First-principles data

hybrid DFT (HSE06) run on rhombohedral Fe3O2(O2)3 in No. 166 finished: largest atomic magnetic moment = 3.92 μ_B, magnetisation μ_0M = 0.59 T, energy gain of the FM state over the most stable alternative spin configuration = -153 meV per magnetic atom
DFT (r2SCAN) run on monoclinic Fe3Sn4 in No. 12 finished: largest atomic magnetic moment = 2.66 μ_B, magnetisation μ_0M = 0.00 T, spin polarization ratio at the Fermi energy (absolute value) = 0.00 %, energy gain of the FM state over the most stable alternative spin configuration = -18.7 meV per magnetic atom
DFT (r2SCAN) run on Co3Os in P-6m2 finished: largest atomic magnetic moment = 1.95 μ_B, magnetisation μ_0M = 0.00 T, spin polarization ratio at the Fermi energy (absolute value) = 0.00 %, energy gain of the FM state over the most stable alternative spin configuration = -16.9 meV per magnetic atom
DFT (r2SCAN) run on Ba2YbTaO6 in Fm-3m (remark: the magnetic order is undecided) finished: largest atomic magnetic moment = 0.94 μ_B, magnetisation μ_0M = 0.08 T, energy gain of the FM state over the most stable alternative spin configuration = 0.0 meV per magnetic atom